DFT results

At the DFT-r2SCAN level, an O atom (bonded to 2 Ga and 1 Zn; 2.69 Å from the defect) at an O vacancy holding one H (charge -1; as H on metal; the missing O was bonded to 1 In and 2 Ga; nearest metals Ga at 1.7 Å, In at 1.8 Å, Ga at 2.1 Å, Ga at 3.0 Å and Ga at 3.5 Å) in amorphous In-Ga-Zn oxide (In:Ga:Zn = 2:3:1) (remark: such values missed their lab check; a learned potential made the glass; the structure isn't a minimum in HSE06; metals trap two of the electrons, and in HSE06 such forms are almost never as stable as charge +1; includes a lasting rearrangement of the glass) shows a quadrupole coupling C_Q of ¹⁷O of 5.06 MHz and a field-gradient asymmetry η of 0.38.
According to HSE06 on r2SCAN geometries, an O atom (bonded to 1 In and 3 Ga; 3.08 Å from the defect) at an O vacancy (charge 0; the missing O was bonded to 2 In and 1 Ga; nearest metals Ga at 1.5 Å, In at 1.8 Å, In at 2.3 Å, Ga at 3.4 Å and Ga at 3.4 Å) in amorphous ternary oxide containing indium and gallium in a mole ratio of 1 to 2 (remark: such values missed their lab check; a learned potential made the glass) has a quadrupole coupling C_Q of ¹⁷O of 3.32 MHz.
At the HSE06 on r2SCAN geometries level, an O atom (bonded to 4 Zn; 3.96 Å from the defect) at interstitial H (charge +1; as a hydroxyl; nearest metals Ga at 2.4 Å, Zn at 2.5 Å, Zn at 2.6 Å, Zn at 2.8 Å and Ga at 2.9 Å) in amorphous Ga-Zn oxide (Ga:Zn = 1:2) (remark: such values missed their lab check; a learned potential made the glass; includes a lasting rearrangement of the glass; the sign means little, as η is near 1) shows a quadrupole coupling C_Q of ¹⁷O of -1.44 MHz.
According to DFT-r2SCAN, an O atom (bonded to 2 In and 2 Zn; to 1 In and 3 Zn without the defect; 2.90 Å from the defect) at interstitial H (charge -1; as a hydroxyl; nearest metals Zn at 2.3 Å, Zn at 2.5 Å, In at 2.6 Å, In at 2.6 Å and In at 2.8 Å) in amorphous ternary oxide containing indium and zinc in a mole ratio of 1 to 2 (remark: such values missed their lab check; a learned potential made the glass; it may ionize in a larger cell; metals trap two of the electrons, and in HSE06 such forms are almost never as stable as charge +1; includes a lasting rearrangement of the glass) has a quadrupole coupling C_Q of ¹⁷O of -2.84 MHz and a field-gradient asymmetry η of 0.57.
According to LAK on r2SCAN geometries, an O atom (bonded to 3 Ga; 3.88 Å from the defect) at an O vacancy (charge 0; the missing O was bonded to 3 Ga; nearest metals Ga at 1.7 Å, Ga at 2.2 Å, Ga at 2.2 Å, Ga at 3.4 Å and Ga at 3.5 Å) in amorphous In-Ga oxide (In:Ga = 1:5) (remark: such values missed their lab check; a learned potential made the glass; includes a lasting rearrangement of the glass) has a quadrupole coupling C_Q of ¹⁷O of 5.29 MHz.
At the DFT-r2SCAN level, an O atom (bonded to 2 In and 1 Ga; 3.23 Å from the defect) at interstitial H (charge -1; as H on metal; nearest metals In at 1.8 Å, In at 1.9 Å, Ga at 2.8 Å, In at 3.1 Å and In at 3.4 Å) in amorphous ternary oxide containing indium and gallium in a mole ratio of 3 to 1 (remark: such values missed their lab check; a learned potential made the glass; usually not the lowest form at this charge) shows a quadrupole coupling C_Q of ¹⁷O of 4.95 MHz and a field-gradient asymmetry η of 0.80.
According to LAK on r2SCAN geometries, an O atom (of a hydroxyl; neighbours Zn at 1.96 Å (which has 3 O), Zn at 2.13 Å (4 O), Zn at 2.25 Å (4 O); H at 0.984 Å; 0.98 Å from the defect) at an O vacancy holding two H (charge +2; as one H on metal and a hydroxyl; the missing O was bonded to 1 Ga and 2 Zn; nearest metals Ga at 1.7 Å, Zn at 2.1 Å, Zn at 2.1 Å, Zn at 2.9 Å and Zn at 3.8 Å) in amorphous ternary oxide containing gallium and zinc in a mole ratio of 1 to 1 (remark: such values missed their lab check; a learned potential made the glass) has a quadrupole coupling C_Q of ¹⁷O of -4.92 MHz and a field-gradient asymmetry η of 0.45.
According to HSE06 on r2SCAN geometries, an O atom (bonded to 1 In, 1 Ga and 1 Zn; 2.81 Å from the defect) at interstitial H (charge +1; as a hydroxyl; nearest metals Zn at 2.2 Å, Zn at 2.4 Å, In at 2.6 Å, Zn at 2.6 Å and Ga at 2.9 Å) in amorphous In-Ga-Zn oxide (In:Ga:Zn = 1:3:2) (remark: such values missed their lab check; a learned potential made the glass) has a quadrupole coupling C_Q of ¹⁷O of 5.19 MHz.
According to DFT-r2SCAN, an O atom (bonded to 1 Ga and 2 Zn at 1.81 to 1.95 Å) in amorphous Ga-Zn oxide (Ga:Zn = 1:5) (defect-free, quenched sample 6) (remark: such values missed their lab check; a learned potential made the glass) has a quadrupole coupling C_Q of ¹⁷O of 4.63 MHz and a field-gradient asymmetry η of 0.24.
According to DFT-r2SCAN, an O atom (bonded to 2 Ga and 1 Zn; 1.63 Å from the defect) at an O vacancy holding two H (charge +2; as one H on metal and a hydroxyl; the missing O was bonded to 1 Ga and 3 Zn; nearest metals Zn at 1.9 Å, Zn at 2.0 Å, Zn at 2.3 Å, Ga at 3.1 Å and Zn at 3.4 Å) in amorphous In-Ga-Zn oxide (In:Ga:Zn = 2:1:3) (remark: such values missed their lab check; a learned potential made the glass) has a quadrupole coupling C_Q of ¹⁷O of 3.79 MHz and a field-gradient asymmetry η of 0.57.
According to LAK on r2SCAN geometries, an O atom (bonded to 3 In and 1 Zn; 3.96 Å from the defect) at interstitial H (charge -1; as H on metal; nearest metals In at 1.9 Å, In at 1.9 Å, In at 2.5 Å, In at 3.1 Å and In at 3.4 Å) in amorphous ternary oxide containing indium and zinc in a mole ratio of 2 to 1 (remark: such values missed their lab check; a learned potential made the glass; the structure isn't a minimum in HSE06; usually not the lowest form at this charge; includes a lasting rearrangement of the glass; the sign means little, as η is near 1) has a quadrupole coupling C_Q of ¹⁷O of -1.44 MHz.
At the HSE06 on r2SCAN geometries level, an O atom (bonded to 1 In, 1 Ga and 1 Zn at 1.88 to 2.07 Å) in amorphous In-Ga-Zn oxide (In:Ga:Zn = 1:2:1) (defect-free, quenched sample 7) (remark: such values missed their lab check; a learned potential made the glass) shows a quadrupole coupling C_Q of ¹⁷O of 5.97 MHz.
According to LAK on r2SCAN geometries, an O atom (bonded to 2 Ga and 1 Zn; 3.78 Å from the defect) at interstitial H (charge -1; as H on metal; nearest metals Ga at 1.6 Å, Ga at 2.7 Å, Ga at 3.2 Å, Ga at 3.2 Å and Zn at 3.4 Å) in amorphous ternary oxide containing gallium and zinc in a mole ratio of 5 to 1 (remark: such values missed their lab check; a learned potential made the glass; usually not the lowest form at this charge; includes a lasting rearrangement of the glass) has a quadrupole coupling C_Q of ¹⁷O of 4.41 MHz.
According to LAK on r2SCAN geometries, an O atom (bonded to 2 In, 1 Ga and 1 Zn; 2.56 Å from the defect) at an O vacancy (charge +2; the missing O was bonded to 2 In and 1 Ga; nearest metals Ga at 2.3 Å, In at 2.5 Å, In at 2.6 Å, Zn at 2.9 Å and In at 3.1 Å) in amorphous multicomponent oxide with In, Ga and Zn cations in a mole ratio of 3:2:1 (remark: such values missed their lab check; a learned potential made the glass) has a quadrupole coupling C_Q of ¹⁷O of -1.62 MHz.
At the LAK on r2SCAN geometries level, an O atom (neighbours Ga at 1.86 Å (which has 4 O), Zn at 1.93 Å (4 O), In at 2.13 Å (3 O); 2.64 Å from the defect) at an O vacancy (charge 0; the missing O was bonded to 1 In and 2 Zn; nearest metals Zn at 1.6 Å, Zn at 1.7 Å, In at 1.8 Å, Zn at 2.8 Å and In at 3.0 Å) in amorphous In-Ga-Zn oxide (In:Ga:Zn = 1:1:4) (remark: such values missed their lab check; a learned potential made the glass) shows a quadrupole coupling C_Q of ¹⁷O of 3.91 MHz and a field-gradient asymmetry η of 0.75.
According to DFT-r2SCAN, an O atom (bonded to 3 In and 1 Ga at 2.05 to 2.25 Å) in amorphous In-Ga oxide (In:Ga = 2:1) (defect-free, quenched sample 8) (remark: such values missed their lab check; a learned potential made the glass) has a quadrupole coupling C_Q of ¹⁷O of -3.22 MHz and a field-gradient asymmetry η of 0.56.
At the LAK on r2SCAN geometries level, an O atom (bonded to 3 In and 1 Zn; 3.79 Å from the defect) at interstitial H (charge -1; as H on metal; nearest metals In at 1.8 Å, In at 2.0 Å, Zn at 2.5 Å, Zn at 2.7 Å and In at 2.9 Å) in amorphous multicomponent oxide with In, Ga and Zn cations in a mole ratio of 5:1:3 (remark: such values missed their lab check; a learned potential made the glass; usually not the lowest form at this charge) shows a quadrupole coupling C_Q of ¹⁷O of 2.25 MHz.
At the DFT-r2SCAN level, an O atom (bonded to 1 In and 3 Zn; 3.92 Å from the defect) at an O vacancy holding one H (charge -1; as H on metal; the missing O was bonded to 1 In and 3 Zn; nearest metals Zn at 1.3 Å, In at 2.0 Å, Zn at 2.1 Å, Zn at 2.3 Å and Zn at 3.1 Å) in amorphous ternary oxide containing indium and zinc in a mole ratio of 1 to 3 (remark: such values missed their lab check; a learned potential made the glass; it may ionize in a larger cell; metals trap two of the electrons, and in HSE06 such forms are almost never as stable as charge +1) shows a quadrupole coupling C_Q of ¹⁷O of -2.33 MHz and a field-gradient asymmetry η of 0.15.
According to HSE06 on r2SCAN geometries, an O atom (bonded to 2 In and 1 Ga; 3.16 Å from the defect) at interstitial H (charge +1; as a hydroxyl; nearest metals Zn at 2.4 Å, Zn at 2.5 Å, In at 2.6 Å, Ga at 2.6 Å and Ga at 2.8 Å) in amorphous In-Ga-Zn oxide (In:Ga:Zn = 4:1:1) (remark: such values missed their lab check; a learned potential made the glass) has a quadrupole coupling C_Q of ¹⁷O of 5.36 MHz.
At the HSE06 on r2SCAN geometries level, an O atom (bonded to 1 In and 3 Zn at 1.95 to 2.14 Å) in amorphous multicomponent oxide with In, Ga and Zn cations in a mole ratio of 5:1:6 (quenched structure 5, no defects) (remark: such values missed their lab check; a learned potential made the glass) shows a quadrupole coupling C_Q of ¹⁷O of -2.08 MHz.
According to DFT-r2SCAN, an O atom (bonded to 1 In, 1 Ga and 2 Zn at 1.89 to 2.23 Å) in amorphous multicomponent oxide with In, Ga and Zn cations in a mole ratio of 1:1:2 (quenched structure 8, no defects) (remark: such values missed their lab check; a learned potential made the glass) has a quadrupole coupling C_Q of ¹⁷O of -1.69 MHz and a field-gradient asymmetry η of 0.66.
At the DFT-r2SCAN level, an O atom (bonded to 3 Ga at 1.83 to 1.89 Å) in amorphous Ga2O3 (defect-free, quenched sample 8) (remark: such values missed their lab check; a learned potential made the glass) shows a quadrupole coupling C_Q of ¹⁷O of 4.58 MHz and a field-gradient asymmetry η of 0.56.
At the DFT-r2SCAN level, an O atom (bonded to 4 In at 2.06 to 2.59 Å) in In2O3 (amorphous) (quenched structure 5, no defects) (remark: such values missed their lab check; a learned potential made the glass) shows a quadrupole coupling C_Q of ¹⁷O of -2.36 MHz and a field-gradient asymmetry η of 0.71.
According to HSE06 on r2SCAN geometries, an O atom (bonded to 3 In and 1 Zn; 3.74 Å from the defect) at an O vacancy holding two H (charge 0; as two H on metals; the missing O was bonded to 2 In and 1 Ga; nearest metals In at 1.8 Å, In at 2.1 Å, Ga at 2.9 Å, In at 3.2 Å and In at 3.5 Å) in amorphous multicomponent oxide with In, Ga and Zn cations in a mole ratio of 10:1:1 (remark: such values missed their lab check; a learned potential made the glass) has a quadrupole coupling C_Q of ¹⁷O of 2.40 MHz.
According to HSE06 on r2SCAN geometries, an O atom (bonded to 2 In and 1 Ga; 2.90 Å from the defect) at an O vacancy holding two H (charge +2; as one H on metal and a hydroxyl; the missing O was bonded to 2 In and 2 Zn; nearest metals In at 2.1 Å, In at 2.1 Å, Zn at 2.2 Å, Zn at 2.5 Å and Ga at 3.4 Å) in melt-quenched amorphous InGaZnO4 (quench rate 3 K/ps) (remark: such values missed their lab check; a learned potential made the glass) has a quadrupole coupling C_Q of ¹⁷O of 5.41 MHz.
According to DFT-r2SCAN, an O atom (bonded to 2 Ga and 1 Zn; 3.09 Å from the defect) at an O vacancy holding one H (charge -1; as H on metal; the missing O was bonded to 2 Ga and 1 Zn; nearest metals Ga at 1.7 Å, Zn at 1.9 Å, Ga at 2.5 Å, Zn at 3.2 Å and Ga at 3.3 Å) in amorphous In-Ga-Zn oxide (In:Ga:Zn = 1:3:6) (remark: such values missed their lab check; a learned potential made the glass; it may ionize in a larger cell; metals trap two of the electrons, and in HSE06 such forms are almost never as stable as charge +1) has a quadrupole coupling C_Q of ¹⁷O of -4.57 MHz and a field-gradient asymmetry η of 0.74.
At the DFT-r2SCAN level, an O atom (bonded to 1 In and 3 Zn at 1.94 to 2.06 Å) in amorphous ternary oxide containing indium and zinc in a mole ratio of 1 to 5 (quenched structure 4, no defects) (remark: such values missed their lab check; a learned potential made the glass) shows a quadrupole coupling C_Q of ¹⁷O of 1.48 MHz and a field-gradient asymmetry η of 0.58.
According to DFT-r2SCAN, an O atom (bonded to 2 Ga and 1 Zn at 1.80 to 2.01 Å) in amorphous ternary oxide containing gallium and zinc in a mole ratio of 2 to 1 (quenched structure 3, no defects) (remark: such values missed their lab check; a learned potential made the glass) has a quadrupole coupling C_Q of ¹⁷O of 4.59 MHz and a field-gradient asymmetry η of 0.64.
At the DFT-r2SCAN level, an O atom (bonded to 2 In and 1 Zn; 2.32 Å from the defect) at interstitial H (charge +1; as a hydroxyl; nearest metals In at 2.4 Å, In at 2.4 Å, Ga at 2.4 Å, Zn at 2.6 Å and Zn at 3.2 Å) in amorphous multicomponent oxide with In, Ga and Zn cations in a mole ratio of 3:1:2 (remark: such values missed their lab check; a learned potential made the glass) shows a quadrupole coupling C_Q of ¹⁷O of 5.01 MHz and a field-gradient asymmetry η of 0.69.
According to DFT-r2SCAN, an O atom (bonded to 1 In and 3 Zn; 3.38 Å from the defect) at interstitial H (charge -1; as a hydroxyl; nearest metals Ga at 2.5 Å, Zn at 2.5 Å, Ga at 2.5 Å, Ga at 2.5 Å and Ga at 2.7 Å) in amorphous multicomponent oxide with In, Ga and Zn cations in a mole ratio of 1:4:1 (remark: such values missed their lab check; a learned potential made the glass; metals trap two of the electrons, and in HSE06 such forms are almost never as stable as charge +1; includes a lasting rearrangement of the glass) has a quadrupole coupling C_Q of ¹⁷O of 2.03 MHz and a field-gradient asymmetry η of 0.56.
At the LAK on r2SCAN geometries level, an O atom (bonded to 1 In, 1 Ga and 2 Zn; 3.27 Å from the defect) at an O vacancy with one H 2.2 Å away (charge -1; as H on metal; the missing O was bonded to 2 In and 1 Zn; the metals nearest to the vacant site are In at 1.6 Å, Zn at 1.7 Å, In at 2.4 Å, Ga at 3.3 Å and In at 3.5 Å) in amorphous multicomponent oxide with In, Ga and Zn cations in a mole ratio of 3:1:1 (remark: such values missed their lab check; a learned potential made the glass; it may ionize in a larger cell; metals trap two of the electrons, and in HSE06 such forms are almost never as stable as charge +1) shows a quadrupole coupling C_Q of ¹⁷O of -1.61 MHz.
According to LAK on r2SCAN geometries, an O atom (bonded to 4 Zn; 2.85 Å from the defect) at interstitial H (charge -1; as H on metal; nearest metals Zn at 1.6 Å, Zn at 1.7 Å, In at 3.3 Å, Zn at 3.5 Å and In at 3.6 Å) in amorphous ternary oxide containing indium and zinc in a mole ratio of 1 to 1 (remark: such values missed their lab check; a learned potential made the glass; usually not the lowest form at this charge) has a quadrupole coupling C_Q of ¹⁷O of 1.52 MHz.